First-principles data

Task: estimate the EAM (force field) result for Co2Pd2Cu3 (space group Imm2).
Answer: volume 12.6 Å^3/atom

Q: What does PBE0 give for InGaSTe (space group Ima2) (at p = 6 GPa)?
A: The volume is 23.4 Å^3/atom.